Computed values

At the r2SCAN+rVV10 level, ordered FrBr₀.₅Cl₃.₅ (space group No. 139) shows a nearest neighbours (Cl–Cl) of 2.29 Å, a nearest neighbours (Br–Cl) of 2.40 Å and a nearest neighbours (Fr–Cl) of 3.86 Å.
According to r²SCAN, Sc₃Au₂Ga₃ intermetallic (space group No. 189) has a volume of 19 Å³/atom.
At the r²SCAN level, hexagonal close-packed Re shows an energy of formation of 0.0 eV/atom.
According to r²SCAN, niobium gallium carbide (Nb₄GaC₂) (space group No. 63) has a nearest neighbours (Nb–C) of 2.17 Å and a nearest neighbours (Nb–Ga) of 2.59 Å.
According to r²SCAN, Sc₂FeZn₃ intermetallic (space group No. 166) has a states at the Fermi level per eV per atom of its element (Sc 3d) of 0.85, a states at the Fermi level per eV per atom of its element (Fe 3d) of 1.05 and a states at the Fermi level per eV per atom of its element (Zn 3d) of 0.015.
At the r²SCAN level, CaAu₂Al intermetallic (space group No. 62) shows a states at Fermi level with spin-orbit coupling of 0.32 per eV per atom.
At the r²SCAN level, Ba₄Au₃Al intermetallic (space group No. 25) shows a permittivity at 633 nm (ε1) of -5.2 and a permittivity at 633 nm (ε2) of 8.9.
At the r2SCAN+U level, lithium manganese tantalum oxide (Li₃MnTaO₆) (space group No. 5) shows a magnetisation of 0.32 T.